- rock-salt InN (space group Fm3̄m), +1% strain along the [111] axis, no transverse cell relaxation: DFT-r2SCAN strain energy 1.425 meV/atom, uniaxial stress σ (positive in tension) 3.594 GPa
- Al₂Ga₂InAs₅ (space group I4̄m2), uniaxially strained by +1.5% along [110]: DFT-r2SCAN strain energy 1.290 meV/atom, uniaxial stress σ (positive in tension) 1.170 GPa
- SnS₂ (space group R3̄m), -1.6% (0001) biaxial strain: PET-MAD-S 1.6+D3(BJ) (machine-learned potential) strain energy 6.280 meV/atom, avg. in-plane stress (+ = tension) -2.802 GPa
- CdMgO₂ (space group R3m), +2.4% (0001) biaxial strain: DFT-PBEsol strain energy 7.696 meV/atom, avg. in-plane stress (+ = tension) 3.748 GPa
- CeFeGe3 (space group I4mm), -1% uniaxial strain along [001]: DFT-r2SCAN strain energy 0.898 meV/atom, uniaxial stress σ (positive in tension) -1.434 GPa
- CuKCl₂ (space group R3̄m), +1% (0001) biaxial strain: DFT-r2SCAN strain energy 0.212 meV/atom, avg. in-plane stress (+ = tension) 0.096 GPa
- Ag₂ScNaCl₆ (space group R3), -0.75% (0001) biaxial strain: DFT-r2SCAN strain energy 0.388 meV/atom, avg. in-plane stress (+ = tension) -0.346 GPa
- Föppl-structure LiO, -1% (112̄0) biaxial strain: BEEF-vdW strain energy 1.161 meV/atom, avg. in-plane stress (+ = tension) -1.787 GPa